Computed values

formula; method; remark; log10 of the reaction probability per collision (100 °C, high-pressure limit); log10 of the reaction probability per collision (200 °C, high-pressure limit); log10 of the reaction probability per collision (300 °C, high-pressure limit); log10 of the reaction probability per collision (400 °C, high-pressure limit)
the gas-phase ligand exchange MoF6 + Si2H6 → MoHF5 + SiH3SiH2F; transition-state theory with Eckart tunneling on ωB97M-V//ωB97X-D3(BJ); not checked against measurements; -17.2; -14.6; -12.8; -11.6